First-principles data

At the PBEsol+DMFT level, the (100) surface of NiCu (space group Pnma) (3.5-Å-thick slab) shows a largest lasting moment of a d shell in the paramagnet of 0.547 μB, a largest instantaneous moment of a d shell of 1.018 μB and a mass enhancement of the quasiparticles of 3.554.

At the MS-PBEl level, Ca4La (space group R-3m) shows a density of states within about 0.4 eV of the Fermi level of 1.233 states/eV per atom.

According to HSE06, KNa3Nb4O12 (space group Im-3m) has a calculated band gap of 2.97 eV.

According to r²SCAN, Cu substituting for Cd (site 2 of 2) in Cd2Zn3Se5 (space group R3m) (1 in 6) has a lattice constant a of 4.086 Å, a lattice constant c of 50.77 Å, a mean distance from the doped site to its 4 nearest neighbours of 2.395 Å and a change in volume per atom of -2.411 %.

According to r²SCAN, In_Ga⁰ (site 2 of 2) in InGa4AlSb6 (space group P2) (vs. pure elements, 24 atoms/cell) has a formation energy of 0.08 eV.

At the HSE06 level, a (110) surface slab of MgZr2Pt (approximately 12 Å thick, with In on the outermost Mg sites) shows a work function of 4.04 eV.

At the r²SCAN level, V_Se⁰ (site 2 of 4) in MgPbSn4Se6 (space group P2/m) (vs. pure elements, 24 atoms/cell) shows a formation energy of 2.28 eV.

At the HISS level, the (001) surface of Nb2Sn3 (space group Cmce) (14.2 Å film) (remark: doubtful: it includes the strain energy of another functional's geometry) shows a surface energy of 1.55 J/m2.